{"compound": "gallium nitride GaN", "method": "LDA", "lowest optical-branch frequency at the BZ center (negative for an imaginary mode) [cm-1]": 136.2}